{"formula": "trigonal AlIn₂P₂As", "sg": "P3m1, #156", "xc": "DFT (r2SCAN)", "computed band gap [eV]": 1.3}
{"formula": "cubic AlCoMnSi", "sg": "F-43m, #216", "case": "ε = +1.5% along [111], all other strain components zero", "xc": "optB88-vdW", "computed band gap [eV]": 0.0}
{"formula": "KNbSe3", "sg": "R3m", "xc": "HSE06@PBE", "computed band gap [eV]": 1.1}
{"formula": "monoclinic TeCrO₆", "sg": "Pm, #6", "case": "cell parameters taken from WCrO₆", "xc": "HSEsol", "computed band gap [eV]": 1.8}